Calculated properties

1. first transition state (TS1) in the aqueous reaction of H2O with Ge(OH)2F-SiH3 (SiGe model cluster, Ge-Si bond cleavage), 3 further explicit waters, in pure water, associative path; at this point: Ge-O forms and 2 H transfers: B3LYP-D4/C-PCM interatomic distance r(Ge-Si) for the bond to the departing group 2.393 angstrom, imaginary frequency magnitude 505 cm⁻¹, length of the partially formed Ge-O bond 1.962 angstrom, attack angle relative to the bond to the leaving group 98 degrees
2. second transition state in the aqueous oxidation of the Ge-Si bond of GeH3-SiH3 (a cluster model of SiGe) by HO2⁻, 3 further explicit waters, etchant at 1 mol/L, multistep oxidation; at this point: Ge-O forms, Ge-Si breaks, O-O breaks and H transfer: B3LYP-D4/C-PCM interatomic distance r(Ge-Si) for the bond to the departing group 2.568 angstrom, imaginary frequency magnitude 355 cm⁻¹, length of the partially formed Ge-O bond 2.673 angstrom, attack angle relative to the bond to the leaving group 39 degrees
3. second transition state in the aqueous oxidation of the Ge-Si bond of Ge(SiH3)(OH)2-SiH3 (a cluster model of SiGe) by H2O2, 4 further explicit waters, etchant at 1 mol/L, multistep oxidation; at this point: Ge-O forms, Ge-Si breaks, O-O breaks and 3 H transfers: B3LYP-D4/C-PCM interatomic distance r(Ge-Si) for the bond to the departing group 2.778 angstrom, imaginary frequency magnitude 412 cm⁻¹, length of the partially formed Ge-O bond 2.575 angstrom, attack angle relative to the bond to the leaving group 37 degrees
4. first transition state in the aqueous oxidation of the Ge-Si bond of Ge(OSiH3)(SiH3)2-SiH3 (a cluster model of SiGe under its native oxide) by peracetic acid, 3 further explicit waters, etchant at 1 mol/L, multistep oxidation; at this point: Si-O forms and H transfer: B3LYP-D4/C-PCM interatomic distance r(Ge-Si) for the bond to the departing group 2.407 angstrom, imaginary frequency magnitude 110 cm⁻¹
5. initial intermediate in aqueous-phase Ge–Si bond breaking by HF2⁻ in the Ge(OH)3–SiH3 cluster model of SiGe, 3 further explicit waters, etchant at 1 mol/L, associative path; at this point: adduct: B3LYP-D4/C-PCM interatomic distance r(Ge-Si) for the bond to the departing group 2.389 angstrom, new Ge–F bond length 1.972 angstrom, angle θ between the newly formed bond and the bond to the leaving group (LG) 88 degrees
6. first intermediate in the aqueous cleavage of the Ge-Si bond of Ge(OH)2F-SiH3 (a cluster model of SiGe) by water, 3 further explicit waters, in pure water, associative path; at this point: adduct: B3LYP-D4/C-PCM interatomic distance r(Ge-Si) for the bond to the departing group 2.392 angstrom
7. gaseous Ge(SiMe3)Cl3, name: trichloro(trimethylsilyl)germane: ωB97X-D3(BJ) Ge–Si separation 2.369 angstrom, distance between the central Ge atom and a coordinating Cl atom 2.147 angstrom, bond angle ∠(Cl–Ge–Cl) 106 degrees, Cl-Ge-Si bond angle 113 degrees
8. transition state in the aqueous cleavage of the Ge-Si bond of GeH2(SiH3)-SiH3 (a cluster model of SiGe) by two HF, 3 further explicit waters, etchant at 1 mol/L, its parts already together, direct path with no adduct; at this point: Ge-F forms, Ge-Si breaks and 4 H transfers: B3LYP-D4/C-PCM interatomic distance r(Ge-Si) for the bond to the departing group 3.132 angstrom, imaginary frequency magnitude 409 cm⁻¹, length of the partially formed Ge-F bond 1.926 angstrom, attack angle relative to the bond to the leaving group 172 degrees
9. second intermediate in the aqueous oxidation of the Ge-Si bond of Ge(OSiH3)3-SiH3 (a cluster model of SiGe under its native oxide) by peracetic acid, 3 further explicit waters, etchant at 1 mol/L, multistep oxidation; at this point: with the bond broken and nothing in its place: B3LYP-D4/C-PCM interatomic distance r(Ge-Si) for the bond to the departing group 5.214 angstrom
10. the fourth transition state in the aqueous cleavage of the Ge-Si bond of Ge(OH)2F-SiH3 (a cluster model of SiGe) by HF2⁻, 3 further explicit waters, etchant at 1 mol/L, associative path; at this point: 2 H transfers: B3LYP-D4/C-PCM interatomic distance r(Ge-Si) for the bond to the departing group 4.757 angstrom, imaginary frequency magnitude 588 cm⁻¹
11. the first intermediate in the aqueous oxidation of the Ge-Si bond of Ge(OSiH3)(SiH3)2-SiH3 (a cluster model of SiGe under its native oxide) by HO2⁻, 3 further explicit waters, etchant at 1 mol/L, multistep oxidation; at this point: adduct: B3LYP-D4/C-PCM interatomic distance r(Ge-Si) for the bond to the departing group 2.392 angstrom
12. first transition state in the aqueous oxidation of the Ge-Si bond of GeH-Si at a corner of a ten-atom cage cut from silicon and capped with H, as on a (111) face, with Si elsewhere (a cluster model of SiGe) by HO2⁻, 3 further explicit waters, etchant at 1 mol/L, multistep oxidation; at this point: Si-O forms: B3LYP-D4/C-PCM interatomic distance r(Ge-Si) for the bond to the departing group 2.415 angstrom, imaginary frequency magnitude 45 cm⁻¹
13. the second transition state in the aqueous cleavage of the Ge-Si bond of Ge(SiH3)(OH)2-SiH3 (a cluster model of SiGe) by water (helped by ethylenediamine), 3 further explicit waters, etchant at 1 mol/L, associative path; at this point: Ge-Si breaks: B3LYP-D4/C-PCM interatomic distance r(Ge-Si) for the bond to the departing group 3.332 angstrom, imaginary frequency magnitude 50 cm⁻¹
14. intermediate that forms as HF cleaves the Ge–Si bond of an aqueous Ge(SiH3)2F-SiH3 cluster representing SiGe, 3 further explicit waters, etchant at 1 mol/L, associative path; at this point: adduct: B3LYP-D4/C-PCM interatomic distance r(Ge-Si) for the bond to the departing group 2.394 angstrom
15. the intermediate in the aqueous oxidation of the Ge-Si bond of Ge(GeH3)2(OH)-SiH3 (a cluster model of SiGe) by H2O2, 3 further explicit waters, etchant at 1 mol/L, multistep oxidation; at this point: with the bond whole: B3LYP-D4/C-PCM interatomic distance r(Ge-Si) for the bond to the departing group 2.898 angstrom
16. intermediate in the aqueous oxidation of the Ge-Si bond of GeH2(SiH3)-SiH3 (a cluster model of SiGe) by HO2⁻, no further explicit waters, etchant at 1 mol/L, multistep oxidation; at this point: with the bond whole: B3LYP-D4/C-PCM interatomic distance r(Ge-Si) for the bond to the departing group 2.611 angstrom
17. second transition state in the aqueous oxidation of the Ge-Si bond of Ge(OH)3-SiH3 (a cluster model of SiGe) by H2O2, 3 further explicit waters, etchant at 1 mol/L, multistep oxidation; at this point: Ge-Si breaks and H transfer: B3LYP-D4/C-PCM interatomic distance r(Ge-Si) for the bond to the departing group 2.589 angstrom, imaginary frequency magnitude 132 cm⁻¹
18. the intermediate in the aqueous cleavage of the Ge-Si bond of Ge(SiH3)(OH)2-SiH3 (a cluster model of SiGe) by HO2⁻ (keeping its O-O bond), 3 further explicit waters, etchant at 1 mol/L, associative path; at this point: adduct: B3LYP-D4/C-PCM interatomic distance r(Ge-Si) for the bond to the departing group 2.405 angstrom
19. second intermediate in the aqueous oxidation of the Ge-Si bond of Ge(OSiH3)3-SiH3 (a cluster model of SiGe under its native oxide) by HO2⁻, 3 further explicit waters, etchant at 1 mol/L, multistep oxidation; at this point: with the bond whole: B3LYP-D4/C-PCM interatomic distance r(Ge-Si) for the bond to the departing group 2.471 angstrom
20. Ge(SiH3)(OH)2-SiH3 (SiGe cluster model) + HF + H3O⁺ at TS1 of aqueous Ge-Si bond cleavage, 3 further explicit waters, etchant at 1 mol/L, its parts already together, associative path; at this point: Ge-F forms and H transfer: B3LYP-D4/C-PCM interatomic distance r(Ge-Si) for the bond to the departing group 2.394 angstrom, imaginary frequency magnitude 138 cm⁻¹, length of the partially formed Ge-F bond 2.363 angstrom, attack angle relative to the bond to the leaving group 81 degrees
21. aqueous Ge(OH)3-SiH3, before any attack on the bond shown by the dash: B3LYP-D4/C-PCM interatomic distance r(Ge-Si) for the bond to the departing group 2.400 angstrom
22. third activated complex of the reaction in which an aqueous OH⁻ ion breaks the germanium–silicon bond of the SiGe model compound Ge(GeH3)(SiH3)(OH)-SiH3, 3 further explicit waters, etchant at 1 mol/L, associative path; at this point: H transfer: B3LYP-D4/C-PCM interatomic distance r(Ge-Si) for the bond to the departing group 4.108 angstrom, imaginary frequency magnitude 1187 cm⁻¹
23. the first intermediate in the aqueous cleavage of the Ge-Si bond of GeF3-SiH3 (a cluster model of SiGe) by F⁻, 3 further explicit waters, etchant at 1 mol/L, associative path; at this point: adduct: B3LYP-D4/C-PCM interatomic distance r(Ge-Si) for the bond to the departing group 2.393 angstrom
24. initial intermediate in aqueous-phase Ge–Si bond breaking by OH⁻ in the GeH(OH)2–SiH3 cluster model of SiGe, 3 further explicit waters, etchant at 1 mol/L, associative path; at this point: adduct: B3LYP-D4/C-PCM interatomic distance r(Ge-Si) for the bond to the departing group 2.395 angstrom